Calculated properties

| compound | system | method | remark | defect-induced initial-state Hf 4f core-level shift for one atom 3.6 Å from the defect center [eV] | defect-induced initial-state O 1s core-level shift for one atom 3.7 Å from the defect center [eV] | defect-induced initial-state Hf 4f core-level shift for one atom 3.7 Å from the defect center [eV] |
|---|---|---|---|---|---|---|
| Si(001)/SiO₂/HfO₂ stack | O vacancy (charge 0; 3.5 Å into the amorphous HfO2 from the SiO2/HfO2 interface nearest the channel's upper face; nearest its centre are Hf at 2.0 Å, Hf at 2.0 Å and Hf at 2.2 Å) in a stack | PBEsol on HSE06 geometries | atoms' shifts narrowly missed their lab check; one small model of the interface | 0.04 | 0.01 | 0.08 |